DFT results

With PBEsol, we obtain for the band of the bend of OH bonded to Ga (mixed with the bend of OH bonded to two Ga; the 3rd highest in wavenumber of 4 such; one mode per cell) on (010) facet of beta-phase Ga2O3 hydroxylated to 5.8 terminal and 5.8 bridging OH sites per nm² (supercell cross-section 1.4 nm²) (remark: not checked against measurements) an IR intensity per cell from the dynamic dipole normal to the surface of 0.4 km/mol. With r2SCAN+rVV10//rev-vdW-DF2, we obtain for the step from cyclo[C(CHCH3)CHCHCHCHCH]* and O* (initial state) to cyclo[C(CHCH2)CHCHCHCHCH]* and OH* (final state) on the Mo(321) facet (remark: the same calculation in rev-vdW-DF2 missed its lab check) an activation energy relative to the separately adsorbed reactants of 1.31 eV. With B2GP-PLYP-D3(BJ)//ωB97X-D3(BJ), we obtain for the gas-phase ion-pair formation e⁻ + TaF5(PMe3) → TaF5⁻ + PMe3⁺ + e⁻ (remark: not checked against measurements) a thermochemical threshold E_th(0 K) of 7.97 eV. Calculations on the reaction TaCl5(g) + 13/2 SiHCl3(g) → TaSi2(s) + 9/2 SiCl4(g) + 13/2 HCl(g) with ωB97M-V with measured sublimation enthalpies and rev-vdW-DF2's formation energy of the solid (remark: this method missed its lab check) yield a change in enthalpy on reaction, ΔH, at 298 K of 2.94 eV.